First-principles data

Formula & Space group & System & Functional & Remark & Electron affinity [eV] & measured \\
\hline
Mg2SSe & P4/mmm & (110) surface, 5.3 Å film & GGA-PBEsol & - & 2.95 & - \\
tetragonal Zn3STe2(100) surface & I-4m2, tetragonal & 6.3 Å film & LDA & - & 3.89 & - \\
tetragonal In4GaSb5(100) surface & I-4m2, tetragonal & 4.6 Å film & optB88-vdW & - & 4.20 & - \\
rock-salt YN(110) surface & Fm-3m, cubic & 3.4 Å film & LDA & - & 2.17 & - \\
YOI & P4/nmm & sheet, 1 layer & HSE06@PBE & - & 2.17 & - \\
TiO2(B) & C2/m, monoclinic & (100) surface plane, 17.6 Å film & GGA-PBE & - & 4.72 & TiO2 (rutile, P42/mnm): electron affinity 4 eV \\
MgZnO2 & - & thin film exposing the (110) face, about 8 Å thick ({100} on the underlying cubic axes), with Be for the outermost Zn & GGA-PBEsol & - & 3.04 & - \\
trigonal Hf3ZrS4Se4 & P3m1, trigonal & isolated sheet, 2 layers & r2SCAN+rVV10 & doubtful & 5.09 & - \\
monoclinic Na2PS3(110) surface & C2/m, monoclinic & 5.6 Å film & HSE06@PBE & - & 1.64 & - \\
SnGeSSe3 & - & isolated sheet & r²SCAN & doubtful & 5.53 & - \\
monoclinic ZrO2 & P21/c & (010) surface, 7.8 Å film & LDA & - & 1.79 & ZrO2 (phase not stated): electron affinity 2.5 eV \\
rhombohedral SrCaBr4(11-20) surface & R-3m, rhombohedral & 7.8 Å film & GGA-PBE & - & 2.20 & - \\